Computed values

DFT-PBE predicts that the (001) facet of rock-salt zirconium carbide (9.4-Å-thick slab) has a density of states within about 0.2 eV of the Fermi level of 0.178 states/eV per atom.